DFT results

With N12, we obtain for W(In) (6-fold site) in In₃S₄ (space group I4₁/amd, No. 141) (on 1 of 12 sublattice sites) a density of states within about 0.4 eV of the Fermi energy of 0.299 states/eV per atom.
Calculations on Ta substituting for Hf (next to 6 Te) in Hf2ZrSeTe5 (space group P3m1) (1 in 8) with r2SCAN+D3(BJ) yield a ΔE_sub of 1.98 eV.
With r2SCAN+rVV10, we obtain for Mg(Ni)⁰ in Mg₂Rh₅NiB₂ (space group P4/mbm, No. 127) (vs. pure elements, 40 atoms/cell) a formation enthalpy of -1.08 eV.
Calculations on Zn(Cu) in La₃Cu₂Al₃ (space group P2₁/m, No. 11) (on 1 of 8 sublattice sites) with hybrid DFT (HSE06) yield a ΔE_sub of -0.31 eV.
Calculations on a TaW₂Mo₈(001) slab (space group C2/m, No. 12) (t_film = 11.9 Å) with optPBE-vdW yield a density of states within about 0.2 eV of the Fermi energy of 0.687 states/eV per atom.
With PET-OMat-S (machine-learned potential), we obtain for MgHg₄STe₄ (space group Imm2, No. 44) a K0 of 35 GPa.
With optB86b-vdW, we obtain for a sheet of VPdTe4 (space group Cm) (1 layer) (remark: doubtful) an electron work function of 4.75 eV.
With DFT-PBEsol, we obtain for a Ti₃Au₄Al(100) slab (space group I4/mmm, No. 139) (t_film = 11.0 Å) an electron work function of 4.24 eV.
With DFT (r2SCAN), we obtain for Mg3SnSTe2Se (space group Cm) an optical absorption threshold at 10 per micron of 2.024 eV, a spectral reflectance at 589 nm of 39.47 %, an index of refraction n for 589 nm light of 4.242, a 589 nm extinction coefficient of 0.746, an index of refraction n for 193 nm light of 1.828 and a 193 nm extinction coefficient of 2.088.
Calculations on SrPd₂In (space group R3̄m, No. 166) with hybrid DFT (HSE06) (remark: doubtful: it includes the strain energy of another functional's geometry) yield a formation energy from the elements of -0.79 eV atom⁻¹.
Calculations on a CsCrSe₂(112̄0) slab (space group R3̄m, No. 166) (t_film = 5.8 Å) with hybrid DFT (HSE06) yield a computed energy gap of 0.00 eV.
Calculations on Sc(As)⁰ in SrScAs (space group P4/nmm, No. 129) (vs. pure elements, 48 atoms/cell) with DFT-PBEsol yield a formation enthalpy of 4.88 eV.
With DFT-PBEsol, we obtain for V substituting for Mo in TiMoAlN (space group P63mc) (1 in 8) a density of states within about 0.4 eV of the Fermi energy of 0.572 states/eV per atom.
Calculations on As(N) (site 4 of 4) in Nb₄W₃C₃N₄ (space group P3m1, No. 156) (25% As doping) with PBEsol+DMFT yield a max. long-lived d moment (PM state) of 0.103 Bohr magnetons and a maximum equal-time d-shell moment of 1.670 Bohr magnetons.
With DFT (r2SCAN), we obtain for v(Li)⁰ in LiNbIrAl (space group F4̄3m, No. 216) (32-atom supercell) an average nearest-neighbor outward relaxation at the defect site of -0.057 Å and a maximum atomic displacement in the host lattice of 0.070 Å.
Calculations on VPtSe₃Te (space group Pm, No. 6) with HSE06+D3(BJ) yield a computed energy gap of 0.00 eV.
Calculations on Bi(Mo) (site 1 of 2) in TaWMo₂Se₈ (space group Cm, No. 8) (on 1 of 4 sublattice sites) with TM yield a density of states within about 0.4 eV of the Fermi energy of 0.463 states/eV per atom.
Calculations on Co substituting for V in B2 VRu (space group Pm-3m) (1 in 16) with MACE-MPA-0 (machine-learned potential) yield a ΔE_sub of -0.01 eV.
Calculations on a sheet of TiNbSe (space group P4/nmm, No. 129) (2-layer-thick film) with rVV10 yield an electron work function of 4.50 eV.
With rVV10, we obtain for ThBrCl (space group P2₁/m, No. 11) a density of states within about 0.4 eV of the Fermi energy of 0.505 states/eV per atom.
Calculations on the (010) surface of AuAg3 (space group C2/m) (4.3 Å film) with hybrid DFT (HSE06) yield a density of states within about 0.2 eV of the Fermi energy of 0.234 states/eV per atom.
With vdW-DF-cx, we obtain for Al(W)⁰ in W₂Al₅ (space group P4/mbm, No. 127) (42-atom simulation cell, W-rich chemical potentials) (remark: doubtful: it includes the strain energy of another functional's geometry) a formation enthalpy of 0.10 eV.
With PBEsol+D3(BJ), we obtain for a Zn₅S₄Se(100) slab (space group I4̄m2, No. 119) (t_film = 7.7 Å) a computed Eg^dir of 2.568 eV.
Calculations on the (110) surface of Zn2OS (space group I-42d) (7.0 Å film) with hybrid DFT (HSE06) yield a computed energy gap of 2.99 eV. When ZnO0.5S0.5 (alloy) is measured, the band gap is 2.6 eV (film).
Calculations on an AuCu₈(110) slab (space group I4/mmm, No. 139) (t_film = 10.9 Å) with DFT-PBEsol yield a computed energy gap of 0.00 eV.
Calculations on MoW₅Fe₂S₈ (space group P1, No. 1) with hybrid DFT (HSE06) yield a net magnetization of 0.50 μB/atom.
With PET-OMAD-S (machine-learned potential), we obtain for Ga₄Al₄AsPSb₆ (space group Cm, No. 8) a K0 of 53 GPa.
With N12, we obtain for Cl(Se) (site 3 of 7) in InGa₇TeSe₇ (space group P3m1, No. 156) (on 1 of 21 sublattice sites) (remark: doubtful) a total magnetization of the cell of 0.217 Bohr magnetons and a maximum atom-resolved spin moment of 0.016 Bohr magnetons.
Calculations on Hf(V) in VPt₇Ge₂ (space group I4/mmm, No. 139) (on 1 of 5 sublattice sites) with r2SCAN+rVV10 (remark: doubtful: it includes the strain energy of another functional's geometry) yield a ΔE_sub of -2.63 eV.
With hybrid DFT (HSE06), we obtain for ZnCdHgS₃ (space group Cc, No. 9) a calculated density of 5.562 g cm⁻³, a ⟨dNN⟩ of 2.418 Å, a cell length a of 12.18 Å, a cell parameter along the b axis of 7.035 Å, a length of lattice vector c of 6.617 Å and a β (conventional cell) of 90.06 °.
With DFT (r2SCAN), we obtain for the (001) facet of tellurium (Te) (space group Pm3̄m, No. 221) (t_film = 13.0 Å) a density of states within about 0.2 eV of the Fermi energy of 0.516 states/eV per atom.
Calculations on Ti(Bi) in AgBiSTe (space group P4/nmm, No. 129) (on 1 of 8 sublattice sites) with hybrid DFT (HSE06) yield a total magnetization of the cell of 0.947 Bohr magnetons and a maximum atom-resolved spin moment of 0.889 Bohr magnetons.